Formula	Symmetry	System	Theory	Remark	Result
4H-carborundum	-	substitutional niobium impurity at the silicon site (Nb_{Si}), ground-state structure at each charge state q	r²SCAN	not checked against measurements	defect relaxation volume for q = 0 8.6 Å³; rate of change of formation energy with (001) in-plane biaxial tensile strain at charge 0 -282 meV/%; strain sensitivity of the defect formation energy under [100] uniaxial tensile stress, signed minimum over orientations (q = 0) -124 meV/%; dE_f/dε for uniaxial stress ∥ [100] (ε > 0 in tension, q = 0, max. over orientations) -91 meV/%
m-hafnium(IV) oxide	-	sulfur–titanium defect pair (S_{O}–Ti_{Hf}), ground-state structure at each charge state q	DD-r2SCAN	not checked against measurements	defect relaxation volume for q = 0 11.6 Å³; rate of change of formation energy with (001) in-plane biaxial tensile strain at charge 0 -50 meV/%; strain derivative of the defect formation energy under uniaxial tension along [100], charge state 0 -37 meV/%
sapphire (aluminum(III) oxide)	-	carbon–germanium defect pair (C_{O}–Ge_{Al}), ground-state structure at each charge state q	DD-r2SCAN	not checked against measurements	defect relaxation volume for q = 0 6.7 Å³
monoclinic zirconium(IV) oxide	-	magnesium–niobium defect pair (Mg_{Zr}–Nb_{Zr}), ground-state structure at each charge state q	DD-r2SCAN	the pair may not be bound; not checked against measurements	relaxation volume ΔV_rel of the -3 charge state, Fermi energy at the valence band edge 5.9 Å³; V_rel (q = -3, EF = CBM) 5.0 Å³
ZrSiO4	I41/amd	Y on Zr's site next to Y on Zr's site, in its lowest form at each charge	HSEsol	the spin is unsure; not checked against measurements	defect relaxation volume for q = 0 16.9 Å³
wurtzite aluminium nitride	No. 186	germanium–lithium defect pair (Ge_{Al}–Li_{Al}), ground-state structure at each charge state q	r²SCAN	not checked against measurements	defect relaxation volume for q = 0 3.4 Å³; rate of change of formation energy with (001) in-plane biaxial tensile strain at charge 0 -113 meV/%; strain sensitivity of the defect formation energy under [100] uniaxial tensile stress, signed minimum over orientations (q = 0) -42 meV/%; dE_f/dε for uniaxial stress ∥ [100] (ε > 0 in tension, q = 0, max. over orientations) -39 meV/%
C	Fd-3m	S on C's site next to interstitial C, in its lowest form at each charge	DD-r2SCAN	-	relaxation volume ΔV_rel of the +2 charge state, Fermi energy at the valence band edge 16.6 Å³; V_rel (q = +2, EF = CBM) 18.3 Å³; minimum dE_f/dε over defect orientations for biaxial tensile strain in the (001) plane, q = +2, EF at the VBM -1113 meV/%; (dE_f/dε_∥)_max over orientations, (001) biaxial strain, tension positive, q = +2, EF = E_VBM -620 meV/%; strain sensitivity of the defect formation energy under [110] uniaxial tensile stress, signed minimum over orientations (q = +2, Fermi level at VBM) -610 meV/%; strain coefficient of the formation energy (tension positive) for uniaxial loading along [110] with free lateral relaxation, most positive over orientations, charge +2, Fermi level at EV -283 meV/%
zinc blende gallium monophosphide	No. 216	silver interstitial defect (Agᵢ), at the energy minimum of the migration path	HSE06	a rival form or path lies close; not checked against measurements	relaxation volume ΔV_rel of the +1 charge state, Fermi energy at the valence band edge 17.9 Å³; V_rel (q = +1, EF = CBM) 14.7 Å³
niobium disilicide	No. 180	carbon interstitial migration, at the energy maximum along the (001) in-plane migration path, 2 Si and 1 Nb around C	r²SCAN	rough, from a coarse k-mesh	relaxation volume 7.2 Å³
TiSi	Pnma	He migration by the interstitial mechanism, at the highest saddle for diffusion in three dimensions, He next to 1 Ti and 1 Si	r²SCAN	rough, from a coarse k-mesh	relaxation volume 10.6 Å³
zinc blende indium monophosphide	No. 216	magnesium–selenium defect pair (Mg_{In}–Se_{P}), ground-state structure at each charge state q	DD-r2SCAN	-	defect relaxation volume for q = 0 3.6 Å³; rate of change of formation energy with (001) in-plane biaxial tensile strain at charge 0 -14 meV/%; strain sensitivity of the defect formation energy under [110] uniaxial tensile stress, signed minimum over orientations (q = 0) -9 meV/%; dE_f/dε for uniaxial stress ∥ [110] (ε > 0 in tension, q = 0, max. over orientations) -5 meV/%
cubic yttrium sesquioxide	No. 206	calcium–vacancy defect pair (Ca_{Y}–v_{Y}), at the energy minimum of the migration path	r²SCAN	the pair may not be bound; a rival form or path lies close; an unsure charge correction; not checked against measurements	relaxation volume ΔV_rel of the -4 charge state, Fermi energy at the valence band edge 18.9 Å³; V_rel (q = -4, EF = CBM) 1.4 Å³